First-principles data

compound  symmetry  system  theory  remark  result
baddeleyite (zirconium(IV) oxide)  -  vanadium dopant on a Zr site, charge -1, spin 1, about C1 symmetry, nucleus: O with 1 V at 2.13 Å and 3 Zr at 2.13 to 2.24 Å, 2.13 Å from the atom with the most spin  DD-PBE0 on HSE06 geometries  -  isotropic ¹⁷O hyperfine coupling a 1.83 MHz; axial ¹⁷O hyperfine coupling b (A∥ = a + 2b) -1.30 MHz; quadrupole coupling eQVzz/h of ¹⁷O -1.02 MHz; net spin on the atom (in its Voronoi cell) 0.012 electrons
hafnium(IV) oxide  Pca2<sub>1</sub>  C<sub>O</sub>, O site with Hf coordination number 4 and average bond distance 2.18 Å, supercell moment 1 μB for charge +3, 0 μB for charge +2  HISS  it has rearranged away from the named sites; such values missed their lab check  relaxation energy (charge +3, from the geometry of charge +2) 1.30 eV; Huang Rhys factor (charge +3, from the geometry of charge +2) 35; effective phonon energy (charge +3, along the +3/+2 configuration coordinate) 32 meV; relaxation energy (charge +2, from the geometry of charge +3) 1.25 eV; Huang Rhys factor (charge +2, from the geometry of charge +3) 35; effective phonon energy (charge +2, along the +3/+2 configuration coordinate) 31 meV
columbium  Im-3m  randomly located carbon interstitial defects (C_i), N<sub>defects</sub>/N<sub>sites</sub> = 6.0/100  PBEsol  -  density of states at the Fermi level 1.2 states/(eV atom)
ordered Hf<sub>0.5</sub>Zr<sub>0.5</sub>O<sub>2</sub>  Pc  N<sub>O</sub>–Ti<sub>Hf</sub> center, polar orthorhombic phase, Hf and Zr in alternate (001) planes, charge +1, on the O site with 2 Hf at 2.04 to 2.14 Å and 1 Zr at 2.17 Å, atom: O with 1 N at 1.51 Å, 1 Ti at 1.92 Å and 1 Zr at 2.24 Å, 1.5 Å from the defect  r2SCAN ΔSCF  such values missed their lab check  core-level O 1s binding-energy shift (relative to the same site in the perfect crystal) 1.98 eV; core-level O 1s binding-energy shift (relative to the mean over O's sites in the perfect crystal) 1.76 eV; initial-state part of the O 1s shift (relative to the same site in the perfect crystal) 2.20 eV; final-state (screening) part of the O 1s shift (relative to the same site in the perfect crystal) -0.22 eV
α-cristobalite SiO2(101) with 4.9 single silanols per nm²  -  surface O atom (bonded to H and Si, and to Zr of the adsorbate; 0.1 Å above the adsorbate-free surface's top heavy atom) beside intact adsorbed Zr(OEt)4, coverage 0.61 per nm²  r2SCAN on r2SCAN+rVV10 geometries  -  Bader charge of O (ground state) -1.50 e; Bader charge of O (with the core hole, counting its charge) -1.06 e
monoclinic (P21/c) Hf0.5Zr0.5O2 with Al on 6.25% of the cation sites and P on 6.25% of the cation sites  -  stress-free, one quasi-random Hf14Zr14Al2P2O64 cell  r2SCAN+rVV10  not checked against measurements; a more distorted form of the stress-free monoclinic phase is lower  Hill bulk modulus 193 GPa; Hill shear modulus 86 GPa
8-formula-unit perovskite SrHfO<sub>3</sub> cell containing 1 Bi and 1 Na in place of Sr atoms  -  minimum-energy configuration among those sampled, fully optimized, P1 symmetry, a ≤ b ≤ c in pseudocubic notation  PBEsol on r2SCAN+rVV10 geometries  this method missed its lab check; functionals give different space groups  optical permittivity along a 4.65; optical permittivity along b 4.59; optical permittivity along c 4.58
adsorbate-free Ru(0001)  -  band of the Ru-C stretch of C bonded to O and Ru (2 modes per cell) at the reacting site after the step W(CO)5* → W(CO)4* + CO* (earlier: W(CO)6 dissociates at its bond to CO), 1.0 nm² per periodic cell  PBEsol  such values missed their lab check in r2SCAN+rVV10; the product may have lower forms  harmonic wavenumber (intensity-weighted mean) 485 cm-1
a-InGaZnO (In:Ga:Zn = 10:1:1)  -  In atom (bonded to 5 O; 2.75 Å from the defect) at an O vacancy holding one H (charge +1; as H on metal; the missing O was bonded to 3 In and 1 Zn; nearest metals In at 2.2 Å, In at 2.3 Å, Zn at 2.7 Å, In at 2.7 Å and Zn at 3.6 Å)  HSE06 on r2SCAN geometries  such values missed their lab check, which had only other elements; a learned potential made the glass  quadrupole coupling C_Q of ¹¹⁵In -451 MHz
sapphire (aluminum(III) oxide)  -  La<sub>Al</sub>–Y<sub>Al</sub> center, charge +1, spin 1/2, about C1 symmetry, nucleus: O with 3 Al at 1.87 to 1.97 Å, 1 O at 2.12 Å and 1 Y at 2.51 Å, with the most spin  HSE06  -  isotropic ¹⁷O hyperfine coupling a -61.9 MHz; axial ¹⁷O hyperfine coupling b (A∥ = a + 2b) -78.0 MHz; quadrupole coupling eQVzz/h of ¹⁷O -7.35 MHz; field-gradient asymmetry η 0.40; net spin on the atom (in its Voronoi cell) 0.474 electrons; net s spin on the atom (in its PAW sphere) 0.011 electrons
InN(0001)-2×2, N adatom structure, H-covered  -  reaction NH2(g) + H* → NH3(g) (abstraction by a radical) at a surface N adatom, in-plane supercell area 1.30 nm²  rev-vdW-DF2//r2SCAN+rVV10  r2SCAN+rVV10 missed its lab check on barriers  transition-state energy (relative to the separated reactants) -0.84 eV; reverse barrier (from the adsorbed products) 0.03 eV
ScF<sub>3</sub>(100) at its fivefold site  -  ligand transfer F* + Al(CH3)3 → CH3* + AlF(CH3)2, which hands CH3 to a top Sc atom (originally bonded to 5 F; already with 1 CH3 in place of as many F), 1.62 nm² slab cell  r2SCAN+rVV10  this method missed its lab check on barriers; a higher saddle may lie on the way; a lower path may exist; the barrier may be largely the molecule's release from another site; the saddle may be that of another motion  activation barrier (from the adsorbed state) 1.49 eV; transition-state energy (relative to the separated reactants) -0.45 eV; reverse barrier (from the adsorbed products) 0.41 eV; overall barrier (largest rise from any state to a later one, desorption included) 3.29 eV